Formula  Symmetry  Functional  Remark  Energy of mixing from Sn2SeTe and Sn2SeS in the R-3m structure [meV/atom]
SSe2Sn4Te  C2/m, #12  HSE06  doubtful: it includes the strain energy of another functional's geometry  14.34